Computed values

With HSE06-D3(BJ)//r²SCAN+rVV10, we obtain for the ligand transfer F* + BI3 → I* + BFI2, which hands I to a top Si atom (originally bonded to 3 O and 1 F) on crystalline SiO2 in the α-cristobalite form, (101) face, with 4.9 F atoms/nm² (surface area of 1.63 nm² per cell) (remark: r2SCAN+rVV10 missed its lab check on barriers) an intrinsic activation energy (relative to the adsorbed reactant) of 1.44 eV, an apparent activation barrier relative to the separated reactants of 0.90 eV, a reverse activation barrier relative to the adsorbed products of 1.50 eV and an overall energy barrier, desorption included (largest energy rise from any state to any later state) of 1.44 eV.

With rev-vdW-DF2//r²SCAN+rVV10, we obtain for the etch step (*Ge)GeH2(OH) + H2O(g) → *GeH + GeH2(OH)2(g) (H2O breaking the last Ge-Ge back bond) on H-terminated Ge(111) (one H per surface Ge atom) (simulation cell of 1.25 nm²) (remark: r2SCAN+rVV10 missed its lab check on barriers) an energy barrier from the adsorbed reactants to the transition state of 1.41 eV, a transition state energy E_TS referenced to the free reactants of 1.10 eV and an E_a,rev (from adsorbed products) of 0.95 eV.

Calculations on the reaction GeH3CH3(g) → GeH2CH3* + H* (dissociative adsorption) at neighbouring atoms of two dimers in one row (bare Si and bare Si) on clean silicon (001) surface with a 2×1 reconstruction (A = 2.36 nm² per surface cell) with HSE06-D3(BJ)//r²SCAN+rVV10 (remark: r2SCAN+rVV10 missed its lab check on barriers) yield an activation barrier from the adsorbed state of 0.60 eV.